cubic Ca4MgPb3Ge4 (P-43m); r²SCAN; DOS near E_F (about ±0.4 eV): 0.475 states/eV per atom
tetragonal LaRu2Si2 (I4/mmm), neutral La vacancy defect, 25-atom cell; rSCAN; DOS near E_F (about ±0.4 eV): 0.463 states/eV per atom